Crystal  Symmetry  Case  Method  Remark  Result
amorphous Al2O3 with 7.2 OH per nm²  -  reaction EtI → I* + C2H5* (EtI = iodoethane), 1.11 nm² cell  HSE06-D3(BJ)//r2SCAN+rVV10  r2SCAN+rVV10 missed its lab check on barriers; one patch of a glass that a learned potential made; other bonds change too; the slab has a lower form  activation barrier (from the adsorbed state) 1.46 eV; transition-state energy (relative to the separated reactants) 0.69 eV
thermal ALD of TiAl on Al-terminated γ-TiAl(110) from Ti(CH3)Cl3, then Al(N(CH3)2)3, then H2  -  doses: 10 Pa for 2 s then 100 Pa for 10 s then 100 Pa for 10 s, with 5 s purges  a mean-field microkinetic model on RPBE//rev-vdW-DF2 (worse than guessing on published processes)  this model missed its lab check; growth from the precursor alone may be false; the model has no sink for the precursor's carbon, so any that stays limits growth; saturation is unsure, as dense layers rebuild the surface; no growth of TiAl, with solid TiC favoured; that may be false, as this functional puts deposition too far uphill; the precursor alone deposits more if its residues can form a compound; not yet steady  net Al growth per cycle (100 °C) 0.00 atoms/nm²; net Ti growth per cycle (100 °C) 0.038 atoms/nm²; net Al growth per cycle (400 °C) -0.026 atoms/nm²; net Ti growth per cycle (400 °C) 0.00 atoms/nm²
reaction Ti(CH3)(NH3)Cp2* → Ti(CH3)(NH2)Cp2* + H* on N/Ti-terminated TiN(100)  -  -  rev-vdW-DF2  this method missed its lab check  activation barrier from the adsorbed reactant 0.56 eV
the reaction CCHCHCHO* → CCHCHCO* + H* on Ru(10-11)  -  -  optB88-vdW//rev-vdW-DF2  not checked against measurements  reaction energy (each species adsorbed separately) -0.35 eV
layered hexagonal AlN alloyed with Zn and W (25% and 8.33% of the cation sublattice, respectively), flat layers imposed  -  stress-free, one quasi-random Al32Zn12W4N48 cell  DFT (r2SCAN)  not checked against measurements; a structure wasn't relaxed in its final electronic state; an electronic state is unsure; a structure has almost no gap, so the k-mesh may be too coarse  energy relative to the wurtzite phase 219.5 meV per formula unit
electron-induced dipolar dissociation of gaseous TiCl₃(NSi₂H₆) into Cl⁻ and rearranged TiCl₂(NSi₂H₆)⁺  -  -  PBE0-D3(BJ)//ωB97X-D3(BJ)  not checked against measurements  thermochemical threshold energy at 0 K 7.78 eV
In-Ga-Zn oxide (amorphous, 1:1:4 metal atomic ratio)  -  O atom (bonded to 3 In and 2 Zn; to 3 In and 1 Zn without the defect; 3.17 Å from the defect) at an O vacancy holding one H (charge -1; as H on metal; the missing O was bonded to 1 In and 2 Zn; nearest metals Zn at 1.9 Å, Zn at 1.9 Å, In at 2.5 Å, Zn at 3.0 Å and Ga at 3.1 Å)  DFT (r2SCAN)  such values missed their lab check; a learned potential made the glass; metals trap two of the electrons, and in HSE06 such forms are almost never as stable as charge +1; includes a lasting rearrangement of the glass  quadrupole coupling C_Q of ¹⁷O -1.09 MHz; field-gradient asymmetry η 0.79
MgO (magnesium oxide)  #225  Mg vacancy defect (VMg), charge +2, spin 2, about D4h symmetry, nucleus: O with 5 Mg at 2.13 to 2.25 Å, with the most spin, mean of 4 alike  r2SCAN on HSE06 geometries  HSE06, which gave the structure, may spread the hole too far; in a test radical the isotropic part was over 25% off the all-electron value  isotropic ¹⁷O hyperfine coupling a -19.5 MHz; axial ¹⁷O hyperfine coupling b (A∥ = a + 2b) -22.3 MHz
Si(100)-p(2×2) (clean, buckled dimers)  -  S atom (bonded to H and C, and to Si of the surface) of intact adsorbed EtSH, coverage 0.85 per nm²  r2SCAN+rVV10  at best metastable, as a reacted form is lower  bond length S-H 1.37 Å; bond length S-C 1.83 Å; bond length S-Si (to the surface) 2.31 Å; height above the adsorbate-free surface's top heavy atom 1.7 Å
unsupported 8-cation-layer Hf₀.₅Zr₀.₅O₂ (110) slab cleaved from the monoclinic P21/c phase  -  Hf and Zr in alternate planes, with 3 × (O replaced by 2 F) on each face per 38 Å² cell  r2SCAN+rVV10  not checked against measurements  effective coordination number in cation layer 7 (counted from the face with the higher vacuum level) 7.5; effective coordination number in cation layer 8 (counted from the face with the higher vacuum level) 5.6
bare NiSi(010), in the setting Pnma, whose b is the shortest axis versus amorphous SiO2 with 4.1 OH per nm²  -  initial uptake of HfCl4 with no inhibitor, precursor at 10 Pa  transition-state theory on rev-vdW-DF2//r2SCAN+rVV10 (no better than guessing on published processes)  this method missed its lab check on sticking probabilities; first steps on ideal surfaces, not a film's selectivity; one patch of a glass that a learned potential made; the slab has a lower form; this approach missed its lab check on selectivity; uptake on NiSi(010) may be too high  log10 of the uptake rate on NiSi(010) over that on SiO2 (150 °C) 0.1
the gas-phase reaction BH2(CF3) → BH + CHF3  -  -  PBE0-D3(BJ)  not checked against measurements  activation enthalpy at 298 K (one step) 396.0 kJ/mol; activation entropy at 298 K and 1 bar (one step) 4 J/(mol K)
subsurface F interstitial at the Si-terminated (112) surface of tetragonal MoSi₂  -  1.2 F atoms/nm², most stable site 2.15 to 4.3 Å deep  rev-vdW-DF2  -  vibrational frequency of F in the fixed host (lowest of three modes) 327 cm⁻¹; vibrational frequency of F in the fixed host (middle of three modes) 378 cm⁻¹; vibrational frequency of F in the fixed host (highest of three modes) 399 cm⁻¹
AlH(CH3)2 adsorbed on Al-terminated RuAl(100)  -  -  optB88-vdW//rev-vdW-DF2  the same calculation in rev-vdW-DF2 missed its lab check on binding energies  harmonic free energy of adsorption at 10 Pa (200 °C) -0.53 eV; harmonic free energy of adsorption at 10 Pa (300 °C) -0.24 eV; harmonic free energy of adsorption at 10 Pa (400 °C) 0.05 eV
CuAl₂ (copper dialuminide)  #140  vacancy-mediated Hf diffusion, on Al's site, paired with a vacancy of Al, rich limits set by the pure elements or spontaneous vacancies, ignoring other compounds  optB86b-vdW on r2SCAN geometries  the same calculation in r2SCAN missed its lab check; diffusion in real samples may be far faster  activation energy of diffusion with equilibrium vacancies (Cu-rich) 1.73 eV; activation energy of diffusion with equilibrium vacancies (Al-rich) 1.97 eV
adsorbate-free Co(0001)  -  N atom (in C6H6N; bonded to H and C, and to 2 Co of the surface) of the adsorbed product of the step aniline → NHPh* + H* (aniline dissociates at a bond to H), coverage 1.19 per nm²  PBEsol ΔSCF on r2SCAN+rVV10 geometries  its lab check passed, but had no case like this; the product may have lower forms  core-level N 1s binding energy (from the Fermi level, calibrated to one measured line) 398.28 eV
polar orthorhombic (Pca21) HfO2 with In on 12.5% of the cation sites and Ta on 12.5% of the cation sites  -  stress-free, one quasi-random Hf24In4Ta4O64 cell, uniform polarization reversal through the tetragonal structure  DFT (r2SCAN)  the same calculation in r2SCAN+rVV10 missed its lab check; the tetragonal structure is no minimum here, so the path may pass by others; real films switch at far lower fields  intrinsic coercive field from the path's steepest slope (forward) 14.0 MV/cm; intrinsic coercive field from the path's steepest slope (backward) 14.5 MV/cm
an adlayer of N(CH3)2 on Al-terminated Al3Ta(110)  -  1.4 nm² cell  rev-vdW-DF2  -  work function (0.7 per nm²) 3.75 eV; mean Bader charge per adsorbate (0.7 per nm²) -0.92 e; work function (1.4 per nm²) 3.53 eV; mean Bader charge per adsorbate (1.4 per nm²) -0.94 e; work function (2.2 per nm²) 3.36 eV; mean Bader charge per adsorbate (2.2 per nm²) -0.94 e
NiSi  Pnma  randomly placed Ni atoms on Si sites, 6.2 per 100 lattice sites, or 12% of the Si sites, atoms at rest, averaged over directions  r2SCAN + Kubo-Greenwood on PBEsol geometries  not checked against measurements; many defects may have changed form on relaxing; a cell changed shape, which a film might not allow; not fully relaxed  residual resistivity 93.4 μΩ cm; residual resistivity per defect concentration 15 μΩ cm per % of sites
Al/Ni-terminated NiAl(110) with adsorbed CH₂CHN  -  -  r2SCAN+rVV10//rev-vdW-DF2  the same calculation in rev-vdW-DF2 missed its lab check  formation energy (against CH4(g), NH3(g) and H2(g)) 2.52 eV
Al2O3 on Al0.25Ga0.75N(0001)  -  O atom (bonded to 1 Al at 1.87 Å and 2 Ga at 1.96 to 2.01 Å; 0.1 Å from the defect's centre; 1.5 Å into the Al0.25Ga0.75N from the interface at the Ga face (0001) of Al0.25Ga0.75N) at an N vacancy (charge +1; 1.5 Å into the Al0.25Ga0.75N from the interface at the Ga face (0001) of Al0.25Ga0.75N) in a stack  r2SCAN ΔSCF on HSE06 geometries  atoms' shifts narrowly missed their lab check; one small model of the interface; the glass has partly ordered; includes a wider rearrangement of the stack; atoms move off their sites; includes this model's interface dipole  core-level O 1s binding-energy shift (relative to the mean line inside the amorphous Al2O3 without the defect) 0.53 eV
Hf(N(CH3)2)3(NH2) adsorbed on Hf/N-terminated HfN(100)  -  -  rev-vdW-DF2  this method missed its lab check  formation energy (against Hf(s), CH4(g), NH3(g) and H2(g)) -0.21 eV
wurtzite zinc oxide  #186  Si-for-Zn substitution adjacent to a Zn vacancy defect (SiZn–VZn), charge +2, spin 1, about Cs symmetry, nucleus: Zn with 4 O at 1.93 to 2.01 Å, 2.01 Å from the atom with the most spin, mean of 2 alike  hybrid DFT (HSE06)  the isotropic part lacks core polarization  principal ⁶⁷Zn hyperfine value (smallest in size) -6.65 MHz; principal ⁶⁷Zn hyperfine value (middle in size) -9.59 MHz; principal ⁶⁷Zn hyperfine value (largest in size) -10.1 MHz
gaseous SiH3Br  -  10 Pa in 100 Pa of N2  unimolecular rate theory on ωB97M(2)//PBE0-D3(BJ)  the same calculation in ωB97M-V missed its lab check on main-group rates  log10 of the total one-step unimolecular decomposition rate in s⁻¹ (100 °C) -24.3; log10 of the total one-step unimolecular decomposition rate in s⁻¹ (200 °C) -16.5; log10 of the total one-step unimolecular decomposition rate in s⁻¹ (300 °C) -11.5; log10 of the total one-step unimolecular decomposition rate in s⁻¹ (400 °C) -8.0; temperature at which the total one-step unimolecular decomposition rate reaches 0.01 s⁻¹ 705 °C
rhombohedral YOF  R-3m  B on F's site  DD-RSH-CAM  a charge may not be stable; the host's gap may be too wide  transition level above valence band (+2/+1) 5.89 eV; transition level below conduction band (+2/+1) 2.64 eV; transition level above valence band (+1/0) 6.08 eV; transition level below conduction band (+1/0) 2.44 eV
breakup of the free negative ion WF₃Cl₃⁻ into WF₃Cl₂ and Cl⁻ fragments  -  -  ωB97M-V//ωB97X-D3(BJ)  not checked against measurements  dissociation energy at 0 K 3.03 eV
a-SiO₂ with an OH site density of 4.1 sites/nm²  -  tris(dimethylamino)silane adsorbed on a full inhibitor layer of (dimethylamino)trimethylsilane (bound by SiMe3(NMe2) + H* → SiC3H9* + C2H7N; 2.8 per nm²), 1.45 nm² cell  transition-state theory on optB88-vdW//r2SCAN+rVV10  not checked against measurements; one patch of a glass that a learned potential made; the slab has a lower form; with estimated vibrations  log10 of the rate constant of molecular desorption in s⁻¹ (150 °C) 9.5; log10 of the rate constant of molecular desorption in s⁻¹ (250 °C) 11.2; log10 of the rate constant of molecular desorption in s⁻¹ (350 °C) 12.3
amorphous In-Ga-Zn oxide (In:Ga:Zn = 3:1:2)  -  Zn atom (neighbours O at 1.94, 1.96 and 2.00 Å; H at 1.68 Å; nearest metal Zn at 3.06 Å; 1.68 Å from the defect) at an O vacancy holding one H (charge +1; as H on metal; the missing O was bonded to 3 In and 1 Zn; nearest metals Zn at 1.7 Å, In at 2.2 Å, In at 2.5 Å, In at 2.6 Å and In at 3.4 Å)  DFT (r2SCAN)  not checked against measurements; a learned potential made the glass; includes a lasting rearrangement of the glass; without the cell's charged background, about 0.2 eV higher per unit of positive charge; with the core hole its sign may differ  initial-state Zn 1s binding-energy shift (relative to its element's mean in the defect-free film) 0.68 eV; initial-state Zn 1s binding-energy shift (relative to the same atom without the defect) 0.57 eV
In-Ga-Zn oxide (amorphous, 10:1:1 metal atomic ratio)  -  In atom (bonded to 7 O at 2.13 to 2.63 Å), defect-free, quenched sample 4  HSE06 on r2SCAN geometries  such values missed their lab check, which had only other elements; a learned potential made the glass  quadrupole coupling C_Q of ¹¹⁵In 178 MHz
ionizing electron–GaH₂(AsH₃) collision in the gas phase that yields the GaH₂ cation, a neutral AsH₃ fragment and 2 free electrons  -  -  PBE0-D3(BJ)//ωB97X-D3(BJ)  not checked against measurements  thermochemical threshold energy at 0 K 7.46 eV
underdense amorphous InGaZnO₄ of density 5.53 g/cm³  -  Ga atom (bonded to 4 O; 3.90 Å from the defect) at an O vacancy holding one H (charge +1; as H on metal; the missing O was bonded to 1 In and 2 Ga; nearest metals Ga at 1.8 Å, Ga at 1.8 Å, In at 2.2 Å, Zn at 3.4 Å and In at 3.4 Å)  DFT (r2SCAN)  such values missed their lab check; a learned potential made the glass  quadrupole coupling C_Q of ⁷¹Ga 16.2 MHz; field-gradient asymmetry η 0.64
the gas-phase ion-pair formation e⁻ + HfPhCl3 → HfPhCl2⁺ (rearranged) + Cl⁻ + e⁻  -  -  ωB97M-V//ωB97X-D3(BJ)  not checked against measurements  thermochemical threshold energy at 0 K 8.44 eV